DFT results

ZrSnTe4 (Cmc21) / r2SCAN / high-frequency dielectric constant ε<sub>∞</sub> (r2SCAN): 11.45